CrFe6Ni7 (P4/mmm), under 1.5 GPa pressure
functional: DFT-r2SCAN
cell length a: 2.490 angstrom
c-axis lattice parameter: 24.89 angstrom
crystal density: 8.585 g/cm3
mean NN distance: 2.490 angstrom
mean bond length between the Cr site and its 12 nearest neighbours: 2.494 angstrom